monoclinic Fe5Ge2MnSn2 (#8), +3% uniaxial strain along [100] by PBE -> electronic DOS in a window of about ±0.2 eV centered on the Fermi energy 0.558 states/eV per atom, spin polarization around the Fermi energy -2.66 %, highest spin magnetic moment among all atomic sites 2.143 μB, elastic strain energy 8.080 meV atom⁻¹, uniaxial stress (tension positive) 5.479 GPa
tetragonal AgMg2Sn2 (#141), +0.75% biaxial strain in the (100) plane by PBEsol -> electronic DOS in a window of about ±0.2 eV centered on the Fermi energy 0.421 states/eV per atom, average in-plane stress (tensile positive) 0.698 GPa
tetragonal AsGa2Sb (#115) by PBEsol (remark: doubtful: the k-mesh, or the interpolation on it, may be too coarse) -> electronic DOS in a window of about ±0.2 eV centered on the Fermi energy 0.346 states/eV per atom
CoNiGeSi (P4mm), on the lattice of PtNiGeSi by WC -> electronic DOS in a window of about ±0.2 eV centered on the Fermi energy 0.600 states/eV per atom, ⟨v_F⟩ 2.746 10⁵ m/s, highest spin magnetic moment among all atomic sites 0.320 μB